Calculated properties

NaLiBi2O6 (space group R3), on the lattice of NaLiNb2O6
functional: DFT (LDA)
calculated VBM–CBM gap: 0.89 eV